With DFT (r2SCAN), we obtain for Sc$_4$Ir$_8$Al$_3$Si (Pm$\bar{3}$m) an incompressibility of 217 GPa.